DFT results

r2SCAN+rVV10 predicts that a free-standing Hf0.5Zr0.5O2 slab (parent phase: monoclinic P21/c, orientation: (-111), cation layers: 6) (Hf and Zr in alternate planes, 2×1 cell, bare, doped with 2 La for Hf and 1 O vacancy per 88 Å² cell, dopants in the outermost cation layer) (remark: this method missed its lab check) has a segregation energy from the film's middle (negative if favorable) of -1.824 eV per La.
RPBE gives O diffusion along the coincidence interface of Ru(0001) with Ta-terminated WC-type TaN(0001) (16:13 supercell match, relative rotation 13.9°, with the strain (2.2% and 2.2%) applied to TaN) (remark: the same calculation in r2SCAN missed its lab check; an idealized interface) an activation energy including any defect formation (along [2-1-10]) of 1.95 eV, an activation energy including any defect formation (along [01-10]) of 1.95 eV, an activation energy in the easiest direction minus the bulk's of 0.96 eV and an activation energy in the easiest direction minus the bulk's, plus the segregation energy of -2.65 eV.
HSE06 predicts that Al_Si close to the Si4O5N2–Si(001) interface (1.5 Å into the amorphous Si4O5N2 from interface 2, at a site bonded to 1 N + 3 O, Fermi level at the VBM of Si, against fcc Al and Si) (remark: one site in one model; a hybrid's energy for a metal is a doubtful reference; not checked against measurements) has a formation energy (charge -1) of 0.75 eV.
HISS gives substitutional N on an O site near the amorphous SiO2/amorphous InGaZnO4 interface (distance to interface 1 = 2.5 Å, in a-InGaZnO4, nearest neighbors 1 × Ga, 1 × In, 1 × Zn) (remark: one site in one model; includes a wider rearrangement of the stack; not converged with the cell's size; the same calculation in HSE06 missed its lab check) a transition level above valence band of amorphous InGaZnO4 (+2/-1) of 2.42 eV.
HSE06 gives a Mg substitutional on Hf complexed with a W substitutional on Hf in ordered Hf0.5Zr0.5O2 in Pc (polar orthorhombic phase, Hf and Zr in alternate (001) planes, charge -2, spin 1, about C1 symmetry, nucleus: Zr with 7 O at 2.03 to 2.26 Å, 3.4 Å from the atom with the most spin) a net spin on the atom (in its Voronoi cell) of 0.006 electrons, a net s spin on the atom (in its PAW sphere) of 0.003 electrons and a net d spin on the atom (in its PAW sphere) of 0.004 electrons.
PBEsol gives GeNi in Pnma (structure type MnP, b < a < c, shear plane (010), shear direction [001], all other σ_ij = 0) a true shear stress (at 14% shear strain) of 4.10 GPa.
r2SCAN on HSE06 geometries gives Sc on Si's site next to vanadium (V, which isn't a vacancy) on Si's site in 4H-SiC in P63mc (4H polytype, charge +1, spin 1/2, on the quasi-cubic site of Si and the quasi-cubic site of Si, about C1 symmetry, nucleus: V with 4 C at 1.83 to 1.93 Å, part of the defect, 5.13 Å from the atom with the most spin) (remark: transition-metal guests' couplings missed their lab check) an isotropic ⁵¹V hyperfine coupling a of 2.31 MHz and an axial ⁵¹V hyperfine coupling b (A∥ = a + 2b) of -0.30 MHz.
HSE06 gives a vanadium substitutional on Si in zinc-blende Ge0.5Si0.5 (remark: this method missed its lab check) a highest stable charge of 0.00 e and a lowest stable charge of -1 e.
HSE06 gives a Si-on-Hf antisite complexed with a Si-on-Hf antisite in HfO4Si in I41/amd (charge +2, spin 1, about C1 symmetry, nucleus: Si with 4 O at 1.60 to 1.68 Å, part of the defect, 3.99 Å from the atom with the most spin) (remark: the isotropic part lacks core polarization) a principal ²⁹Si hyperfine value (smallest in size) of 0.23 MHz, a principal ²⁹Si hyperfine value (middle in size) of -0.24 MHz and a principal ²⁹Si hyperfine value (largest in size) of 0.34 MHz.
HSE06 predicts that N on O's site next to N on O's site in Si2N2O in Cmc21 (charge +1, spin 1/2, about Cs symmetry, nucleus: N with 3 Si at 1.70 to 1.73 Å, 2.75 Å from the atom with the most spin, mean of 2 alike) has an isotropic ¹⁴N hyperfine coupling a of 2.68 MHz, an axial ¹⁴N hyperfine coupling b (A∥ = a + 2b) of 0.94 MHz, a quadrupole coupling eQVzz/h of ¹⁴N of -2.32 MHz, a field-gradient asymmetry η of 0.06, a net spin on the atom (in its Voronoi cell) of 0.014 electrons and a net s spin on the atom (in its PAW sphere) of 0.001 electrons.
RPBE on r2SCAN geometries gives a Si substitutional on Ru in RuTi in Pm-3m (rich limits from the elemental reference phases or the onset of spontaneous vacancy formation, neglecting secondary compound phases) (remark: not checked against measurements) a solution energy (Ru-rich, Si from bulk Si) of 0.88 eV and a solution energy (Ti-rich, Si from bulk Si) of -0.60 eV.
HISS predicts that a Co substitutional on La in hexagonal La2O3 in P-3m1 (spin-polarized, total moment 3 μB at charge state -1 and 2 μB at charge state -2, not the lowest-energy structure but a metastable one at charge state -1) (remark: it has rearranged away from the named sites; the carrier changes its orbital on the way; the host also self-traps holes; such barriers missed their lab check, and real ones can be far lower) has a classical capture barrier from the configuration-coordinate curves (hole capture at charge -2) of 2.49 eV and a Marcus capture barrier (hole capture at charge -2) of 1.65 eV.
r2SCAN predicts that an O atom (bonded to 2 In and 1 Ga; 2.59 Å from the defect) at interstitial H (charge +1; as a hydroxyl; nearest metals In at 2.5 Å, In at 2.6 Å, Ga at 2.9 Å, In at 3.2 Å and In at 3.5 Å) in low-density amorphous InGaZnO4 (5.53 g/cm³) (remark: such values missed their lab check; a learned potential made the glass) has a quadrupole coupling C_Q of ¹⁷O of 4.56 MHz and a field-gradient asymmetry η of 0.52.
r2SCAN+rVV10 gives rock-salt GaN co-doped with 12.5 at.% Zn and 12.5 at.% Ge (cation basis) (fully relaxed Ga36Zn6Ge6N48 supercell, one special quasi-random structure) (remark: not checked against measurements) a lattice constant a of 4.218 Å.
DD-PBE0 on HSE06 geometries gives S on O's site next to Sn on Si's site in alpha-quartz SiO2 in P3221 (charge +3, spin 1/2, about C1 symmetry, nucleus: O with 2 Si at 1.62 Å, 2.86 Å from the atom with the most spin) an isotropic ¹⁷O hyperfine coupling a of -14.4 MHz, an axial ¹⁷O hyperfine coupling b (A∥ = a + 2b) of -2.86 MHz, a quadrupole coupling eQVzz/h of ¹⁷O of -5.44 MHz and a net spin on the atom (in its Voronoi cell) of 0.020 electrons.
HSE06 ΔSCF on r2SCAN+rVV10 geometries gives a C atom (bonded to 2 H, N and C; one of 4 alike) of intact adsorbed Hf(NEtMe)4 on am-Al2O3 with a surface OH concentration of 7.2 per nm² (surface concentration Γ = 0.45 nm⁻²) (remark: not checked against measurements; one small patch, and a learned potential made the glass; the surface is metastable, as it has a lower form; at best metastable, as a reacted form is lower) a core-level C 1s binding-energy shift (relative to C bonded to 2 H, N and C in gaseous Hf(NEtMe)4) of -0.20 eV.
PBE0-D3(BJ)//ωB97X-D3(BJ) predicts that gaseous RuH(CH3O)Cl2(CO)2 has an energy of the triplet relative to the singlet of 23.4 kJ/mol.
r2SCAN+rVV10//rev-vdW-DF2 gives dissociation of adsorbed CH3CH into CH2CH* and H* on Al-terminated Ni2Al3(10-11) (remark: not checked against measurements) a reaction energy (each species adsorbed separately) of 0.04 eV.
HISS gives nitrogen on the oxygen site with added fluorine near the interface of a-Al2O3 on a-InGaZnO4 (a-InGaZnO4 side of interface 1, d = 6.5 Å) (remark: one site in one model; includes a wider rearrangement of the stack; an unsure charge correction; its depth differs with its charge; not checked against measurements) a binding energy (positive if bound) relative to a free F atom (charge +6 before and after) of 5.13 eV and a binding energy (positive if bound) relative to a free F atom (Fermi level at the VBM of amorphous InGaZnO4) of 2.29 eV.
r2SCAN gives an O atom (bonded to 2 In and 1 Zn; 2.90 Å from the defect) at an O vacancy (charge 0; the missing O was bonded to 2 In and 2 Zn; nearest metals In at 1.6 Å, Zn at 1.9 Å, In at 2.2 Å, Zn at 2.7 Å and In at 3.8 Å) in In-Zn-O in the amorphous phase (In:Zn at. ratio 5:1) (remark: not checked against measurements; a learned potential made the glass; it may ionize in a larger cell; with the core hole its sign may differ) an initial-state O 1s binding-energy shift (relative to its element's mean in the defect-free film) of -0.29 eV and an initial-state O 1s binding-energy shift (relative to the same atom without the defect) of 0.22 eV.
RPBE on rescaled r2SCAN geometries gives C migration by the interstitial mechanism in Ta4N3 in I4/mmm (on the way C takes a site of N and pushes that atom out) (remark: not checked against measurements; a lower path may have been missed) a migration barrier for diffusion in three dimensions (without zero-point energy) of 4.39 eV and a migration barrier for diffusion in three dimensions (with zero-point energy from r2SCAN) of 4.37 eV.
r2SCAN ΔSCF on r2SCAN+rVV10 geometries predicts that an N atom (in NH2; bonded to 2 H, and to Ti of the surface) of the adsorbed product of the step NH3 → NH2* + H* (NH3 dissociates at a bond to H) on TiN(100) (clean surface) (surface concentration Γ = 0.86 nm⁻²) (remark: its lab check passed, but had no case like this; the program warned about the relaxation's electronic state; the product may have lower forms) has a core-level N 1s binding energy (from the Fermi level, calibrated to one measured line) of 397.38 eV, a core-level N 1s binding-energy shift (relative to the substrate's own line) of 0.16 eV, an initial-state part of the N 1s shift (relative to the substrate's own line) of -1.05 eV and a final-state (screening) part of the N 1s shift (relative to the substrate's own line) of 1.21 eV.
DD-PBE0 on HSE06 geometries gives a Na substitutional on Mg in rock-salt MgO (charge 0, spin 1/2, about Cs symmetry, nucleus: O with 5 Mg at 2.02 to 2.12 Å and 1 Na at 2.21 Å, 3.09 Å from the atom with the most spin, mean of 2 alike) (remark: HSE06, which gave the structure, may spread the hole too far; its structure isn't quite that of the measured centre) an isotropic ¹⁷O hyperfine coupling a of -2.26 MHz, an axial ¹⁷O hyperfine coupling b (A∥ = a + 2b) of -4.90 MHz, a quadrupole coupling eQVzz/h of ¹⁷O of 1.23 MHz and a net spin on the atom (in its Voronoi cell) of 0.028 electrons.
RPBE//rev-vdW-DF2 gives loss of SiH3 from adsorbed SiH3CH3, giving CH3* and SiH3*, on Si-terminated NiSi2(111) already carrying 5.2 CH2CHCH2 per nm² (in-plane cell area 1.15 nm²) (remark: the layer has a lower arrangement that the search missed; the barrier may be too high, as the path starts above the reactants' lowest state; the layer rearranges into a higher form than its reference, and a lower one may exist; the search may have missed a lower arrangement of the layer) an energy of the transition state relative to the gas-phase reactant of 4.26 eV.
HSE06 gives a Nb substitutional on Zr complexed with a Sc substitutional on Zr in monoclinic O2Zr (charge -1, spin 1/2, about C1 symmetry, nucleus: Sc with 7 O at 2.07 to 2.32 Å, part of the defect, 3.87 Å from the atom with the most spin) (remark: not checked against measurements) a quadrupole coupling eQVzz/h of ⁴⁵Sc of -8.90 MHz and a field-gradient asymmetry η of 0.79.
r2SCAN+rVV10 gives the reaction Si-OH + CH3OH → Si-OCH3 + H2O of one molecule with one Si-OH bond in Si36O75H6 model of amorphous SiO2 with a 1:6 OH-to-Si ratio (for a representative 1.61 Å bond between the Si under attack (bound to 4 O) and the leaving-group O (bound to 1 H and 1 Si, bond angle 122°)) (remark: not checked against measurements; the glass is a bond-switching model) an energy of the molecule beside the bond before it reacts (relative to the free gas and the empty glass) of -0.19 eV.
RPBE on rescaled rev-vdW-DF2 geometries gives Cu(100) with one Cu atom 1.8 Å below the surface replaced by Pd (remark: the same calculation in rev-vdW-DF2 missed its lab check on pure metals) a substitution energy (Pd taken from solid Pd, Cu returned to solid Cu) of -0.37 eV and a segregation energy (from the like site 5.4 Å deep, negative if this site is favored) of 0.04 eV.
r2SCAN predicts that the (101) Bi2O2Se surface in I4/mmm (anti-ThCr2Si2-type structure, 18.6 Å slab, relaxed in the 1×1 cell, cut between atomic planes 1.10 Å apart, with Bi outermost on both sides, for the outermost Bi atom) has an outward displacement from the bulk site of -0.22 Å, a lateral displacement from the bulk site of 0.44 Å, a Bader charge of 1.60 e and a shortest Bi-O distance of 2.171 Å.
HSE06 on r2SCAN+rVV10 geometries gives polar orthorhombic ZrO2 (space group 29) with cation-site Ga at 6.25% and compensating O vacancies on 1.56% of the O sublattice ((111) film, -1% biaxial strain, one Zr30Ga2O63 SQS, lowest-barrier unconstrained switching path found, 32 f.u.) (remark: the polar phase is strongly distorted) a calculated band gap (at the transition state) of 5.11 eV.
DD-PBE0 predicts that a-InGaZnO (In:Ga:Zn = 2:1:3) with one O atom replaced by F (site: O, original bond lengths: O–Zn 1.98 and 2.08 Å, O–In 2.17 and 2.22 Å) (remark: a learned potential made the glass; not checked against measurements; one site in one model) has a Fermi level, counted upwards from the conduction band minimum, at which the ion takes two electrons and parts into a neutral O vacancy and a distant ion (charge +1) of 0.69 eV.
ωB97M-V//r2SCAN+rVV10 predicts that the reaction Ge* + NbF5(g) → [1 Nb in Ge's place, with 1 F adsorbed]* + GeF4(g) at a top Ge atom (originally bonded to 5 O) on bare r-GeO2(110) (r = rutile) (surface area of 1.43 nm² per cell) (remark: not checked against measurements; sensitive to the slab's thickness) has a reaction energy of the conversion of -0.42 eV.
HSE06 on r2SCAN+rVV10 geometries gives perovskite SrHfO3:La,Li (1 La_Sr + 1 Li_Sr per 8 f.u.) (cell relaxed to zero stress, most favorable configuration found, in space group Pm) (remark: not checked against measurements) a calculated band gap of 5.94 eV.